Formula	Space group	Case	Method	Remark	Result
EuHg(110)	Pm-3m	5.4 Å thick layer	HISS	-	work function 2.9 eV
Rb2NaRhBr6	P-3m1	-	PET-MAD-S 1.6 (machine-learned potential)	-	shear modulus (Hill average) 6.57 GPa; Young's modulus (Hill average) 16.44 GPa; elastic constant C11 25.34 GPa; elastic constant C12 7.48 GPa; elastic constant C13 2.89 GPa; elastic constant C33 22.88 GPa
FeIr4Zn	-	(110)-oriented slab, about 8 Å thick, with cobalt in place of the outermost iron	BEEF-vdW	-	net moment 0.3 μB per atom
PbSO3 (lead(II) sulfite)	P2_1/m	(010)-oriented surface, 10.6 Å thick layer	r²SCAN	-	ionization potential 6.3 eV
CaRh3O4	Pm-3n	-	r²SCAN	-	density of states within about 0.4 eV of the Fermi level 0.819 states/eV per atom
Sc2S3 (scandium sesquisulfide)	Fddd	(010)-oriented surface, 7.7 Å thick layer	r²SCAN+rVV10	-	ionization potential 5.7 eV
HfTi3Ni3Si5	Pm	neutral Si antisite on the Ti site (Si_Ti) (next to 3 Ni, 7 Si and 2 Ti), calculated in a cell of 24 atoms	HISS	doubtful: a label or description may not fit the structure that was computed	density of states within about 0.4 eV of the Fermi level 0.369 states/eV per atom
HfAlC2	P4/mmm	neutral Al antisite on the Hf site (Al_Hf), calculated in a cell of 32 atoms	HISS	-	density of states within about 0.4 eV of the Fermi level 0.423 states/eV per atom
SrAg2GaSn	Imm2	-	r²SCAN+SOC	-	energy of formation -0.4 eV per atom
Zr3N2(0001)	R-3c	5.2 Å thick layer	r²SCAN	-	work function 4.6 eV
Sr2ZnPAs(110)	Cmc2_1	12.2 Å thick layer	GGA-PBEsol	-	surface energy 1.0 J/m²
KLiO(001)	Cmce	9.6 Å thick layer	HLE16	-	ionization potential 4.6 eV
ScNbO4 (scandium niobate)	C2/c	(110)-oriented surface, 9.0 Å thick layer	vdW-DF2	-	ionization potential 6.2 eV
Pd6CuGa5	P2/m	-	HSE12s	-	density of states within about 0.4 eV of the Fermi level 0.304 states/eV per atom
Nb3Ru(100)	Immm	9.6 Å thick layer	optPBE-vdW	-	work function 4.2 eV
LaGa3	C2/m	(001) surface, 13.9 Å film	GGA-PBEsol	-	work function 3.9 eV